Calculated properties

Q: What does r²SCAN+U give for GaFeCsF$_{6}$ in C2?
A: The energy above hull is 44 meV/atom and the density is 3.81 g/cm³.

Task: estimate the r²SCAN+rVV10 result for InErRb$_{2}$Br$_{6}$ in P2$_{1}$/c (remark: 4f levels left out).
Answer: energy above hull 19 meV/atom and density 4.30 g/cm³